{"compound": "orthorhombic Al₆P₄SbAs", "space_group": "C222", "method": "PET-OMAD-S (machine-learned potential)", "remark": "without LO-TO splitting", "highest optical phonon frequency at Γ [cm⁻¹]": 418}